Calculated properties

According to r2SCAN + T-matrix and Boltzmann transport, a phosphorus atom occupying an aluminum lattice site (PAl) in sapphire (alumina) (neutral point defects, number density 1·10²⁰ cm⁻³) (remark: this method missed its lab check) has a lattice thermal conductivity perpendicular to the c axis at 300 K of 31.8 W/m-K and a lattice contribution to the thermal conductivity in the c direction at 300 K of 31.3 W/m-K. According to r2SCAN+rVV10, an N dangling bond (backed by three Ga) near the interface of Si₃N₄ on the polar faces of GaN (1.0 Å into the GaN from interface 2, the N face, (000-1), of GaN against Si3N4, total charge 0, reaction: among the atoms of N• + H2, a step that breaks N-Si and forms N-H and Si-N) (remark: one path at one site in one model; a more direct path may be much lower; not checked against measurements) has a transition-state energy relative to the isolated neutral dangling bond and gas-phase H₂ of 0.62 eV. According to r2SCAN+rVV10, the etch step (*Si)2(*SiH)SiH + H(g) → (*Si)2SiH2 + *SiH• (H• breaking the Si-Si dimer bond; biaxially strained by -2%) on (100) silicon with a 2×1 dimer reconstruction and every dimer atom singly H-terminated (1.14 nm² slab model) (remark: its k-points omit Γ, so the gap may be too wide) has a theoretical band gap of the thin slab before the reaction step, including surface states of 1.65 eV and a theoretical band gap of the thin slab with adsorbed products, including surface states of 1.30 eV. According to HSE06 on r2SCAN geometries, an In atom (with a share of the trapped electrons; neighbours O at 2.10, 2.11, 2.13 and 2.25 Å; nearest metal Zn at 2.63 Å; 2.04 Å from the defect) at an O vacancy holding one H (charge -1; as H on metal; the missing O was bonded to 1 In and 3 Zn; nearest metals Zn at 1.6 Å, Zn at 1.8 Å, In at 2.0 Å, Zn at 2.1 Å and Zn at 3.5 Å) in amorphous phase of In-Ga-Zn-O with 1:1:4 cation stoichiometry (remark: such values missed their lab check, which had only other elements; a learned potential made the glass; it may ionize in a larger cell; metals trap two of the electrons, and in HSE06 such forms are almost never as stable as charge +1) has a quadrupole coupling constant C_Q of ¹¹⁵In of -138 MHz and a η_Q of 0.78. According to r2SCAN + Kubo-Greenwood on PBEsol geometries, a random distribution of tantalum vacancies in tantalum nitride (TaN) in Fm3̄m, no. 225 (concentration 12% on the tantalum sublattice, 5.8 per 100 sites overall, frozen ions, orientationally averaged) (remark: not checked against measurements; the perfect host distorts too; part may come from the host's own distortion) has a residual (zero-temperature) resistivity of 114 micro-ohm cm and a specific residual resistivity of the defects ρ_0/c of 20 μΩ cm per % of sites. At the r2SCAN+rVV10 level, wurtzite AlN with Ca on 8.33% of the cation sites and Zr on 8.33% of the cation sites ((0001) film at -1% biaxial strain, one quasi-random Al40Ca4Zr4N48 cell) shows an effective number of nearest neighbors of N of 3.7 and a mean bond length of nitrogen atoms of 1.910 angstrom. According to transition-state theory on rev-vdW-DF2//r2SCAN+rVV10, MoO2Cl2 adsorbed on a full inhibitor layer of trimethoxy(propyl)silane (bound by Si(nPr)(OMe)3 + H* → SiC5H13O2* + CH4O; 2.3 per nm²) on hydroxylated ZrO₂(1̄11) in the monoclinic phase, with 4.5 bridging OH/nm² (1.33 nm² supercell, gas pressure 10 Pa) (remark: not checked against measurements; with estimated vibrations) has a log10 of the fractional coverage of physisorbed or chemisorbed intact molecules in equilibrium with the gas at 400 °C, not counting reactions of -11.9. According to rev-vdW-DF2, Cl adlayer on the Mo(111) surface (lateral cell area: 1.2 nm²) (remark: the surface itself rearranges) has a work function at an adsorbate density of 15.0 nm⁻² of 6.43 eV and a q_Bader per adsorbate (average, 15.0 nm⁻²) of -0.48 e. According to optB88-vdW//rev-vdW-DF2, CH₃C(CH)OH adsorbed on the Ir (111) facet (remark: the same calculation in rev-vdW-DF2 missed its lab check; some starts fell apart, so it may be short-lived) has a formation energy relative to CH₄(g), H₂O(g) and H₂(g) of 2.29 eV. At the transition-state theory on r2SCAN+rVV10 level, pentanenitrile adsorbed on amorphous SiO₂ with 4.1×10¹⁴ OH/cm² (1.45 nm² supercell, gas pressure 10 Pa) (remark: not checked against measurements; one patch of a glass that a learned potential made; the slab has a lower form) shows a log10 of the fractional coverage of physisorbed or chemisorbed intact molecules in equilibrium with the gas at 250 °C, not counting reactions of -2.8. At the HSE06 on r2SCAN geometries level, an H atom (neighbours Zn at 1.68 Å (which has 3 O), Zn at 1.74 Å (4 O); nearest O at 2.38 and 2.44 Å) with the most spin in its sphere at an O vacancy holding two H (charge +1; as two H on metals; the missing O was bonded to 2 In and 2 Zn; nearest metals In at 2.0 Å, In at 2.2 Å, Zn at 2.2 Å, Zn at 2.3 Å and Ga at 3.4 Å) in amorphous InGaZnO₄ with a low mass density of 5.24 g cm⁻³ (remark: a learned potential made the glass; this form is never the stable one in HSE06) shows a N_s↑ − N_s↓ in the atom's PAW sphere of 0.199 electrons. According to rev-vdW-DF2, CNH(ads) → NH(ads) + C(ads) on mixed-terminated (Al/Sc) Al₃Sc(111) has a stretched C-N bond length in the TS geometry (bond breaking) of 1.96 angstrom, a TS imaginary mode frequency with a frozen slab (absolute value) of 391 cm^-1, a Q_ads^TS (Bader, net) of -3.25 e and a ZPE correction to the forward barrier of -0.05 eV. According to r2SCAN+rVV10, one H2O molecule on free-standing monolayer h-BN with a six-atom hole (one ring) whose 6 rim atoms each carry one H (at the transition state for passing through) has a largest harmonic wavenumber from the guest-only partial Hessian (sheet frozen) of 3870 cm^-1, a wavenumber of the guest's 2nd highest vibration in the harmonic approximation (sheet immobilised) of 3760 cm^-1, a harmonic frequency of the adsorbate's 3rd highest mode (substrate held fixed) of 1609 cm^-1, a 4th largest harmonic eigenfrequency of the guest with the host lattice fixed of 366 cm^-1, a 5th largest harmonic eigenfrequency of the guest with the host lattice fixed of 346 cm^-1 and a 6th largest harmonic eigenfrequency of the guest with the host lattice fixed of 302 cm^-1. According to ωB97X-D3(BJ), gaseous AlH2Cl (name: chlorodihydridoaluminium) has a zero-point vibrational energy (ZPVE) of 0.400 eV. According to r2SCAN meta-GGA, lithium tantalate (LiTaO₃) in R3c, no. 161 (LiNbO₃-type, uniaxial compression along [101̄0], other stress components relaxed) (remark: past the first instability in r2SCAN) has a dilatation ΔV/V_0 at an applied compressive strain of 18% of -10.9 %, a dilatation ΔV/V_0 at an applied compressive strain of 20% of -12.2 %, a dilatation ΔV/V_0 at an applied compressive strain of 21% of -12.8 % and a dilatation ΔV/V_0 at an applied compressive strain of 21.5% of -13.2 %. At the HSE06 on r2SCAN geometries level, an O atom (neighbours Ga at 1.82 Å (which has 3 O), Zn at 1.96 Å (4 O), Zn at 2.15 Å (4 O), Zn at 2.26 Å (4 O); 2.37 Å from the defect) at an O vacancy (charge +1; the missing O was bonded to 2 Ga and 1 Zn; nearest metals Ga at 1.7 Å, Ga at 1.8 Å, Zn at 2.2 Å, Zn at 3.0 Å and Ga at 3.0 Å) in amorphous Ga-Zn oxide (Ga:Zn = 2:1) (remark: not checked against measurements; a learned potential made the glass; this form is never the stable one in HSE06) shows a ¹⁷O isotropic hyperfine coupling constant of -38.0 MHz, a ¹⁷O hyperfine principal value (smallest in magnitude) of -27.3 MHz, a principal value of A(¹⁷O) with the second-largest magnitude of -27.7 MHz and a largest-magnitude principal value of the ¹⁷O hyperfine tensor of -58.8 MHz. At the scalar-relativistic Hartree-Fock level, a free pair of neutral silver and lanthanum atoms (unrestricted formalism, lowest electronic state obtained) (remark: unlike r2SCAN's) shows a N_α − N_β at R = 0.6 Å of 4 and a N_α − N_β at R = 0.7 Å of 4. At the r2SCAN meta-GGA level, an O atom (bonded to 1 Ga and 3 Zn; 3.95 Å from the defect) at an O vacancy (charge +2; the missing O was bonded to 1 In, 1 Ga and 1 Zn; nearest metals Ga at 2.3 Å, Zn at 2.4 Å, In at 2.5 Å, Ga at 2.7 Å and Zn at 3.2 Å) in amorphous phase of In-Ga-Zn-O with 1:3:6 cation stoichiometry (remark: not checked against measurements; a learned potential made the glass; without the cell's charged background, about 0.2 eV higher per unit of positive charge; with the core hole its sign may differ) shows an O 1s BE shift (initial state only) vs. mean O BE of the defect-free film of 0.56 eV and an initial-state contribution to the O 1s binding energy shift, referenced to the same atom with no defect present of 0.19 eV. According to B3LYP-D4/C-PCM, the third transition state in the aqueous cleavage of the Si-N bond of Si(NH2)2F-NHSiH3 (a cluster model of silicon nitride) by HF2⁻ (6 further explicit waters, etchant at 1 mol/L, associative path; at this point: H transfer) has a Si–N(leaving group) distance of 1.813 angstrom and an absolute value of the imaginary frequency of 895 cm^-1. At the DFT (PBEsol) level, wurtzite AlN with Gd on 33.3% of the cation sites ((0001) film at +2% biaxial strain, one quasi-random Al32Gd16N48 cell, uniform polarization reversal through the layered hexagonal structure) shows a c-axis spontaneous polarization, half the polarization change on switching of 95.9 μC/cm². At the transition-state theory on r2SCAN+rVV10 (no better than guessing on published processes) level, the initial uptake of tetrakis(dimethylamido)hafnium after the inhibitor C6H6 (100 Pa; a layer with a one-molecule gap in each cell wherever it stays) on bare W(110) versus amorphous Si3N4 with 4.3 NH2 and 4.3 NH per nm² (precursor at 10 Pa) (remark: this method missed its lab check on sticking probabilities; first steps on ideal surfaces, not a film's selectivity; one patch of a glass that a learned potential made; the slab has a lower form; this approach missed its lab check on selectivity; uptake on W(110) is rough) shows a log10 of the uptake rate ratio of W(110) to Si₃N₄ at 150 °C of -0.5, a log10 of the uptake rate ratio of W(110) to Si₃N₄ at 250 °C of -0.8 and a log10 of the uptake rate ratio of W(110) to Si₃N₄ at 350 °C of -0.7. According to PBE0-D3(BJ)/SMD//B3LYP-D4, H₂O₂(aq) + Al(OH)₂(NHAl(OH)₂(H₂O))(H₂O)(aq) → Al(OH)₂(OOH)(H₂O)(aq) + Al(OH)₂(NH₂)(H₂O)(aq) (1 mol dm⁻³ in pure water, undissociated forms, no explicit solvent) (remark: checked against only a few measurements) has a ΔG at 25 °C of -11.0 kJ/mol. At the DFT (PBEsol) level, pseudomorphic Cu on W(110) (remark: the same calculation in r2SCAN+rVV10 missed its lab check on wetting) shows a differential formation energy per atom of monolayer 1, unstrained bulk metal reference (wetting if negative) of -0.27 eV, an incremental formation energy per atom of layer 2 vs. unstrained bulk metal of 0.12 eV, an incremental formation energy per atom of layer 3 vs. unstrained bulk metal of 0.21 eV, an areal energy cost of depositing the first monolayer from the bulk metal (negative if favorable) of -0.61 J m⁻², a monolayer binding energy per adatom, relative to atoms in vacuum, for the first ML (> 0 if bound) of 4.34 eV and an overlayer-to-subsurface energy difference per atom, E_sub − E_surf, for the first ML capped by one substrate layer of 1.34 eV. At the scalar-relativistic PBE0 level, a free pair of neutral helium and thallium atoms (lowest state found, classical two-body scattering using the repulsive portion of V(R), COM collision energy) (remark: not checked against measurements) shows a transport cross section at 100 eV of 1.92 Å², a transport cross section at 300 eV of 0.984 Å², a transport cross section at 1000 eV of 0.422 Å² and a transport cross section at 3000 eV of 0.168 Å². At the PW6B95-D3(BJ)//ωB97X-D3(BJ) level, the product complex of the gas-phase ligand exchange IrF6 + AlCl3 → IrClF5 + AlCl2F (quartet) (remark: not checked against measurements; strong spin-orbit coupling is left out) shows an enthalpy change from the free reactants at 298 K of -192.6 kJ/mol. According to rev-vdW-DF2 on r2SCAN+rVV10 geometries, one H2 molecule in organosilicate glass (SiCOH) with one methyl group to three Si (modelled as Si30C10O55H30) (at one cell's lowest site, centred 2.37 Å from the nearest atom of the undisturbed glass, closest contact H to H 2.55 Å) (remark: not checked against measurements; the glass is a bond-switching model) has a solution energy (relative to the free gas, negative if bound) of -0.12 eV. At the r2SCAN+rVV10 level, the reaction [CHO2]* + HfCl4 → Cl* + [CHO2]HfCl3* at a full inhibitor layer of HCOOH (bound by HCOOH → CHO2* + ½ H2; 7.6 per nm²), less one molecule per cell, on Ru(0001) (clean surface) (slab cell with a surface area of 1.57 nm²) shows a partial charge of the reacting Ru atom at the transition state from Bader analysis of 0.19 e, a partial charge of the reacting O atom at the transition state from Bader analysis of -1.26 e, a partial charge of the reacting Hf atom at the transition state from Bader analysis of 2.60 e and a partial charge of the reacting Cl atom at the transition state from Bader analysis of -0.46 e. According to ωB97M-V//ωB97X-D3(BJ), the gas-phase dissociative ionization e⁻ + InOI → InO⁺ (as loosely held pieces) + I + 2 e⁻ (remark: not checked against measurements) has a minimum energy thermochemically required for the reaction at 0 K of 10.90 eV. According to ωB97M-V/SMD//B3LYP-D4 with 12 explicit outer waters, aqueous [CrCl(H2O)5]²⁺ (octahedral, quartet) has a net intrinsic atomic orbital charge of the outer-sphere water molecules of 0.82 e. At the ωB97M-V/SMD//B3LYP-D4 level, the aqueous cleavage of the Si-O bond of Si(CH3)3-OSi(OH)3 (a cluster model of a silylated oxide or low-k film) by HF with HCl (direct reaction with 1 M pre-associated etchant without forming an adduct, 3 extra explicit solvent waters) (remark: this method missed its lab check) shows a ΔG(separated reactants → reactant complex) at 25 °C of 13.0 kJ/mol, a transition-state free energy at 25 °C for silicon–fluorine bond formation, silicon–oxygen bond cleavage and 2 hydrogen transfers, referenced to infinitely separated reactants of 87.3 kJ/mol and a ΔG_PC relative to isolated reactants (T = 25 °C) of 7.5 kJ/mol. At the binary-encounter-Bethe (BEB) theory on Hartree-Fock orbitals with an ωB97M-V threshold level, gaseous Al(OH)2 (name: dihydroxoaluminium) (remark: not checked against measurements) shows a total cross section for ionization by electron impact at 70 eV of 6.29 Å², a total cross section for ionization by electron impact at 100 eV of 6.22 Å², a total cross section for ionization by electron impact at 200 eV of 5.10 Å², a total cross section for ionization by electron impact at 500 eV of 3.08 Å² and a total cross section for ionization by electron impact at 1000 eV of 1.89 Å². According to CCSD(T)//ωB97X-D3(BJ), the PO⁺ + F + 2e⁻ channel in electron ionization of gaseous POF (remark: not checked against measurements) has a minimum energy thermochemically required for the reaction at 0 K of 13.94 eV.